DFT results

HSE06 hybrid DFT run on tetragonal ZrRhAg2(100) surface (I4/mmm, #139), 3.8 Å thin film finished: vacuum work function = 3.97 eV
DFT (PBEsol) run on Y2Ga2Se (R-3m), (11-20) surface, 8.2 Å film finished: density of states within about 0.2 eV of the Fermi energy = 0.528 states/eV per atom